{"formula": "bare Cu(111) versus amorphous HfO2 with 6.7 OH per nm²", "case": "initial uptake of tetrakis(tert-butoxo)hafnium after the inhibitor (dimethylamino)trimethylsilane (100 Pa; a full layer wherever it stays), precursor at 10 Pa", "xc": "transition-state theory on optB88-vdW//r²SCAN+rVV10 (no better than guessing on published processes)", "remark": "r2SCAN+rVV10 missed its lab check on sticking probabilities; first steps on ideal surfaces, not a film's selectivity; one patch of a glass that a learned potential made; this approach missed its lab check on selectivity; uptake on HfO2 is rough", "log10 of the uptake rate on Cu(111) over that on HfO2 (150 °C)": 11.0}